We ran OFR2 on a Sr₂ZnGeN(010) slab (space group P2₁/m, no. 11) (9.4 Å slab) and found that its work function Φ is 3.2 eV.
We ran DFT-PBEsol on Pt7Ag4 (space group C2/m) and found that its lowest zone-centre optic mode frequency (negative when imaginary) is 56.45 cm⁻¹.